Y2AgAu4Ga3 in P-4m2 by r2SCAN → unscreened plasma energy of free electrons 5.46 eV, least unscreened plasma energy over polarisations 4.49 eV, lowest plasmon 11.34 eV, plasmonic quality −ε1/ε2 at 633 nm 1.1, sunlight absorbed by an opaque piece 32 %, daylight through a 10 nm film 45 %
monoclinic C10H16ClN in P2_1 by r²SCAN+rVV10 → elastic constant (C44) 3.9 GPa, elastic constant (C55) 3.2 GPa, elastic constant (C66) 3.5 GPa, elastic constant (C15) 0.8 GPa, elastic constant (C25) -0.3 GPa, elastic constant (C35) -2.1 GPa
orthorhombic IrRh2Zr3 in Cmmm, 193Ir Mössbauer spectrum by r2SCAN → isomer shift against Ir metal (Ir) 2.03 mm/s
hexagonal Rh2Sr2Br in P6_3/mmc by r²SCAN+rVV10 → wavelength (dip in reflectance) 400 nm, reflectance (dip in reflectance) 36 %
tetragonal Al4Au4Sr in I4/m by r2SCAN → mean interband ε2 from 800 to 2500 nm 24
hexagonal Ga6Au3Y2 in P-62m by r2SCAN → unscreened plasma energy of free electrons 3.82 eV, least unscreened plasma energy over polarisations 3.27 eV, lowest plasmon 13.85 eV, sunlight absorbed by an opaque piece 42 %, daylight through a 10 nm film 20 %, width of hyperbolic range 0.00 eV
monoclinic Pd2MnTe3 in P2_1/m by r²SCAN+rVV10 → states at the Fermi level per eV per atom of its element (Mn 3d) 0.31, states at the Fermi level per eV per atom of its element (Pd 4d) 0.42, states at the Fermi level per eV per atom of its element (Te 5s) 0.012, states at the Fermi level per eV per atom of its element (Te 5p) 0.67
monoclinic NH4BeF3 in P2_1/c by r²SCAN+rVV10 shifted to the HSE06 gap → refractive index at 589 nm (at 29° from c) 1.36, refractive index at 589 nm (along b) 1.36, refractive index at 589 nm (at 54° from a) 1.37 [expt.: NH4BeF3 (phase not stated): refractive index 1.34 (at 589 nm)]
orthorhombic SnGa6Mg in Amm2 by r2SCAN → electrons per atom (filled shells, Sn 5p) 2.5, band centre from the Fermi level (filled shells, Sn 5p) -3.45 eV
Ba2Cu2IrO6 in C2/m by r²SCAN+U → mean Bader charge (Ba) 1.59 e, mean Bader charge (Cu) 0.74 e, mean Bader charge (Ir) 2.13 e, mean Bader charge (O) -1.13 e
triclinic C20H28Br2N8 in P-1 by r²SCAN+rVV10 → volume 9 Å³ per atom
triclinic C30H22N6 in P-1 by r²SCAN+rVV10 → mean Bader basin volume (C) 10.6 Å³, mean Bader basin volume (H) 5.8 Å³, mean Bader basin volume (N) 18.9 Å³